Computed values

The (Ge<sub>Al</sub> + H<sub>i</sub>) complex in w-AlN (charge -1, spin 1/2, about Cs symmetry, nucleus: Al with 4 N at 1.87 to 1.90 Å, 6.23 Å from the atom with the most spin, mean of 2 alike) was studied in PBEsol on HSE06 geometries (remark: this charge is never the stable one), where its ²⁷Al nuclear quadrupole coupling constant (NQCC) equals 2.21 MHz and its spin density integrated over the atom's Voronoi cell equals 0.002 electrons.
Within r2SCAN on HSE06 geometries, an Au<sub>Al</sub> center in α-Al<sub>2</sub>O<sub>3</sub> (charge 0, spin 1, about C3 symmetry, nucleus: Al with 6 O at 1.86 to 2.00 Å, 2.74 Å from the atom with the most spin) is found to have a ²⁷Al nuclear quadrupole coupling constant (NQCC) of 3.45 MHz and a spin density integrated over the atom's Voronoi cell of -0.004 electrons.